Computed values

With r2SCAN meta-GGA, we obtain for La₂Pt₄In₃Ge (space group P4̄m2, tetragonal) a mean Bader effective charge Q_B of La of 1.68 e, a mean Bader effective charge Q_B of Pt of -1.26 e, a mean Bader effective charge Q_B of In of 0.51 e and a mean Bader effective charge Q_B of Ge of 0.11 e.

Calculations on SrNiPdO₄ (space group Imma, orthorhombic) with r2SCAN+U yield a mean atoms-in-molecules (AIM) basin volume for Sr of 18.1 Å^3, a mean atoms-in-molecules (AIM) basin volume for Ni of 10.1 Å^3, a mean atoms-in-molecules (AIM) basin volume for Pd of 11.7 Å^3 and a mean atoms-in-molecules (AIM) basin volume for O of 12.8 Å^3.

Calculations on Bi₅Fe₂O₁₂ (space group C2/m, monoclinic) with HSE06 hybrid DFT yield a calculated direct band gap of 0.65 eV.

Calculations on MnSnO3 (space group Pnma) with r2SCAN+U yield an electron occupation of the 3d subshell per manganese atom of 5.2, a manganese 3d band centre (filled states only, valence band top at zero) of -2.14 eV, an electron occupation of the 5s subshell per tin atom of 0.6, a tin 5s band centre (filled states only, valence band top at zero) of -7.32 eV, an electron occupation of the 5p subshell per tin atom of 0.9 and a tin 5p band centre (filled states only, valence band top at zero) of -4.82 eV.

Calculations on Mg₁₃Au₂ (space group P1̄, triclinic) with r2SCAN meta-GGA yield a mean atomic volume of 22 Å3/atom.

Calculations on Sc2Hf3Fe2 (space group C2/m) with r2SCAN meta-GGA yield a largest spin magnetic moment in an atom-centered sphere of 1.33 μB.

Calculations on Y₄Te₂SeS₄ (space group C2/m, monoclinic) with HSE06 hybrid DFT yield a calculated direct band gap of 2.38 eV, a calculated E_g^SOC of 2.10 eV and a calculated E_g^dir (with SOC) of 2.26 eV.

With r2SCAN meta-GGA, we obtain for Y₂Mg₂Cu₃ (space group C2/m, monoclinic) an interband ε_2 at 0.5 eV of 99, an interband ε_2 at 0.75 eV of 61, an interband ε_2 at 1 eV of 36, an interband ε_2 at 1.25 eV of 25, an interband ε_2 at 1.5 eV of 19 and an interband ε_2 at 2 eV of 14.

With r2SCAN meta-GGA, we obtain for La2IrPd3Ge4 (space group P4mm) an interband ε_2 at 0.5 eV of 78, an interband ε_2 at 0.75 eV of 60, an interband ε_2 at 1 eV of 33, an interband ε_2 at 1.25 eV of 24, an interband ε_2 at 1.5 eV of 17 and an interband ε_2 at 2 eV of 9.3.

With r2SCAN meta-GGA, we obtain for LaPtTl (space group P6̄2m, hexagonal) an interband ε_2 at 3 eV of 13 and an interband ε_2 at 5 eV of 9.1.

With r2SCAN meta-GGA, we obtain for Sc₂CSe (space group P6₃/mmc, hexagonal) a second-order elastic constant C11 of 238 GPa, a second-order elastic constant C12 of 68.3 GPa, a second-order elastic constant C13 of 60.6 GPa, a second-order elastic constant C33 of 256 GPa and a second-order elastic constant C44 of 89.3 GPa.

Calculations on Ba₂ZnSi₂ (space group C2/m, monoclinic) with r2SCAN meta-GGA yield a mean Bader effective charge Q_B of Ba of 1.15 e, a mean Bader effective charge Q_B of Zn of -0.21 e and a mean Bader effective charge Q_B of Si of -1.05 e.

Calculations on Cu₃NiS₄ (space group I4̄2m, tetragonal) with r2SCAN meta-GGA yield a plasma energy of 3.94 eV, a v_F,rms of 3.74 ×10⁵ m/s, a ρλ of 13.8 ×10⁻¹⁶ Ω m², a minimum unscreened plasma frequency of 3.93 eV, a Drude plasma energy (maximum over directions) of 3.95 eV and a resistivity × MFP along the best axis of 13.2 ×10⁻¹⁶ Ω m².

With r2SCAN meta-GGA, we obtain for Cs2Na2IrO4 (space group C2/m) an effective mass of holes at 2° to the bc-plane normal of 34 m0 and a hole effective mass m_h* at 2° from [001] of 48 m0.

Calculations on C₈H₃F₂NO (space group P2₁2₁2₁, orthorhombic) with r2SCAN+rVV10 yield an electric field gradient V_zz at O of -19.2 ×10²¹ V/m², an O quadrupolar asymmetry parameter η_Q of 0.37, an unsigned quadrupole coupling constant (QCC) of O of 11.9 MHz, a highest ν_NQR(O) of 3.48 MHz, an electric field gradient V_zz at N of -8.44 ×10²¹ V/m² and a N quadrupolar asymmetry parameter η_Q of 0.05.

With r2SCAN+U+rVV10, we obtain for VI3 (space group C2/c) an energy separation to the next valence band of the same spin of 0.00 eV.

Calculations on Gd₂YMg₃Rh₂Pd (space group Amm2, orthorhombic) with r2SCAN meta-GGA yield an electric field gradient V_zz at Rh of 6.59 ×10²¹ V/m², a Rh quadrupolar asymmetry parameter η_Q of 0.25, an electric field gradient V_zz at Pd of 2.51 ×10²¹ V/m², a Pd quadrupolar asymmetry parameter η_Q of 0.53, an unsigned quadrupole coupling constant (QCC) of Pd of 40.0 MHz and a highest ν_NQR(Pd) of 11.4 MHz.

With r2SCAN meta-GGA, we obtain for Nb2MnPt3 (space group Cmmm) an electron occupation of the 4d subshell per niobium atom of 4.3, a mean energy of the filled niobium 4d states measured from the Fermi level of -2.76 eV, an electron occupation of the 3d subshell per manganese atom of 5.6, a mean energy of the filled manganese 3d states measured from the Fermi level of -2.82 eV, an electron occupation of the 5d subshell per platinum atom of 8.9 and a mean energy of the filled platinum 5d states measured from the Fermi level of -4.15 eV.

Calculations on Y₆In₅Ga (space group Cmmm, orthorhombic) with r2SCAN meta-GGA yield a reflectivity at 450 nm of 63 %, a reflectivity at 550 nm of 61 %, a reflectivity at 633 nm of 61 % and a reflectivity at 650 nm of 61 %.

With r2SCAN+U, we obtain for ZnFeF5·2H2O (space group Imma) a calculated direct band gap of 3.28 eV.

Calculations on Ba₃PdAu (space group C2/m, monoclinic) with r2SCAN meta-GGA yield a wavelength of the dip in reflectivity of 510 nm and a reflectance R(λ_dip) of 34 %.

With r2SCAN shifted to the HSE06 gap, we obtain for K₃Rh₂IrO₆ (space group C2/m, monoclinic) a threshold energy for direct absorption of 1 per micrometer of 3.17 eV, a calculated absorption onset energy minus bandgap of 0.24 eV, a threshold energy for direct absorption of 10 per micrometer of 3.34 eV, a 589 nm absorption coefficient due to k-conserving transitions of 0.00 per μm and an ideal PCE at 0.5 μm absorber thickness (direct transitions only) of 2.7 %.

Calculations on MnPtAl (space group P6₃/mmc, hexagonal) with r2SCAN meta-GGA yield an interband ε_2 at 3 eV of 9.7 and an interband ε_2 at 5 eV of 6.8.

Calculations on Zr₆O (space group P3̄1c, trigonal) with r2SCAN meta-GGA yield a CIE 1976 lightness of 81, a CIE 1976 a* coordinate of 0.00, a b* (CIELAB color) of 1 and a chroma (C*_ab) of 1.